DFT results

We ran DFT-PBE on the manganese cobalt nickel arsenide Mn2CoNiAs2 (R3m) (at 6 GPa) and found that its density of states within about 0.2 eV of the Fermi level is 0.366 states/eV per atom, its spin polarisation near the Fermi level is 100 % and its largest spin moment on one atom is 3.472 μB. When ordered Hf0.2Zr0.8O2 (R-3m) (at 10 GPa) is calculated with DFT-r2SCAN, the hole mass (harmonic mean over directions) is 0.713 m_e.